Computed values

Within r2SCAN, the point defect v_Sn× in Ni2 Sc2 Sn1 [P4/mbm, no. 127] (Sn-rich) (remark: ends as Ni on Sn's site beside a vacancy of Ni) is found to have a formation energy of 2.33 eV.

The point defect v_Mn× in Heusler Ru₂MnGa [Fm3̄m, no. 225] (Mn-rich) was studied in r2SCAN, where its formation energy equals 3.55 eV.

Within r2SCAN+rVV10, the point defect v_Ge× in Ge1 Hf1 Te4 [Cmc2₁, no. 36] (Ge-rich) is found to have a formation energy of 1.43 eV.

A neutral Ba vacancy in BaTi5O11 [P21/c] (Ba-rich) was studied in r2SCAN, where its formation energy equals 11.12 eV.

Within r2SCAN, the point defect v_O× in CrVO4-type TlPO₄ (site 8f at 0 0.26 0.07, O-rich) is found to have a formation energy of 3.20 eV.

Within r2SCAN, the point defect v_Cd× in D019 MgCd₃ (Cd-rich) is found to have a formation energy of 0.30 eV.

Within r2SCAN, the point defect v_Sr× in O8 Ru2 Sr1 [R3̄, no. 148] (Sr-rich) is found to have a formation energy of 7.90 eV.

The point defect v_Y× in In2 O1 Y4 [P2₁/m, no. 11] (site 4f at 0.46 0.5 0.72, Y-rich) was studied in r2SCAN, where its formation energy equals 2.57 eV.

The point defect v_Pb× in beta-PbO [Pbcm, no. 57] (Pb-rich) was studied in r2SCAN+rVV10, where its formation energy equals 4.72 eV.

Within r2SCAN, the point defect v_Sn× in Sn2 Y1 [Cmcm, no. 63] (site 4c at 0 0.75 0.25, Sn-rich) is found to have a formation energy of 1.28 eV.

The point defect v_Si× in eulytine (Bi₄Si₃O₁₂) (Si-rich) was studied in r2SCAN, where its formation energy equals 12.55 eV.

The point defect v_Rb× in Ge3 O9 Rb1 Ta1 [P6̄c2, no. 188] (Rb-rich) was studied in r2SCAN, where its formation energy equals 6.31 eV.

The point defect Va_V× in Al23 V4 [P6₃/mmc, no. 194] (site 2a at 0 0 0, V-rich) was studied in r2SCAN, where its formation energy equals 2.12 eV.

The point defect v_O× in Hf1 O4 Zr1 [P1̄, no. 2] (site 2i at 0.05 0.76 0.98, O-rich) was studied in r2SCAN, where its formation energy equals 6.63 eV.

The point defect v_Al× in Al1 Ge1 O5 Y1 [Pbam, no. 55] (Al-rich) was studied in r2SCAN, where its formation energy equals 13.20 eV.

Within r2SCAN, the point defect v_W× in Mo4 Nb1 W5 [P4/mmm, no. 123] (site 1d at 0.5 0.5 0.5, W-rich) is found to have a formation energy of 3.20 eV.